Calculations on InBi (Pm-3m) with DFT (PBEsol) yield a density of states N(E) averaged over approximately EF ± 0.2 eV of 0.580 states/eV per atom, a mean Fermi speed of 11.12 10⁵ m/s and a ΔE relative to Immm of 35.63 meV/atom.

Calculations on beta-Ti with DFT (PBEsol) (remark: doubtful: the cell is unstable against strain in DFT) yield an elastic modulus C11 of 99.89 GPa, an elastic modulus C12 of 119.5 GPa and an elastic modulus C44 of 40.06 GPa.

Calculations on monoclinic Y2TaNbO8 (C2) (+1.2% uniaxial strain along [100]) with DFT (PBEsol) yield a lattice parameter a of 7.043 Å, a lattice parameter b of 10.88 Å, a cell parameter along the c axis of 5.064 Å, a volumetric mass density of 6.616 g/cm3, an average nearest-neighbour interatomic distance of 1.960 Å and a minimum distance from Nb to its nearest neighbors of 1.853 Å.

Calculations on orthorhombic GaAl5As6 (Pmm2) with DFT (PBEsol) yield an enthalpy of formation of -0.41 eV per atom.

Calculations on orthorhombic Mg3CdN2I2 (Cmm2) (+2.4% uniaxial strain along [010]) with PBE+D3 yield an atomic volume of 23.0 Å3/atom.

Calculations on tetragonal Ca4P2O (I4/mmm) (+1.5% biaxial strain in the (110) plane) with HSE06@PBE yield a computed energy gap of 2.23 eV.

With r2SCAN meta-GGA, we obtain for tetragonal K2NiO2 (I4/mmm) (remark: without LO-TO splitting) a top zone-centre optical mode of 837 cm^-1.

With rigid-ion Morse (force field), we obtain for rutile SnO2 (P42/mnm) (-3% uniaxial strain along [001]) a wavenumber of the lowest-lying optical phonon at the Brillouin zone centre (negative if imaginary) of 169.2 cm^-1.